Simulation summary

compound  system  method  remark  ¹⁷O QCC (C_Q) [MHz]
amorphous InGaZnO4  O atom (bonded to 2 In and 1 Ga; 3.97 Å from the defect) at interstitial H (charge +1; as a hydroxyl; nearest metals In at 2.5 Å, In at 2.7 Å, Ga at 2.7 Å, Ga at 2.9 Å and In at 3.1 Å)  LAK on r²SCAN geometries  such values missed their lab check; a learned potential made the glass  5.01